Computed values

Task: estimate the DFT-r2SCAN result for a neutral missing carbon atom (next to 1 Cr, 3 Hf and 2 Ti) in C4CrHf4Ti (space group C2/m) (30 atoms per supercell).
Answer: density of states within about 0.4 eV of the Fermi level 0.611 states/eV per atom

Task: estimate the r²SCAN+SOC result for a neutral missing tantalum atom in Rh2Ta3V3 (space group R32) (32 atoms per supercell).
Answer: density of states within about 0.4 eV of the Fermi level 0.878 states/eV per atom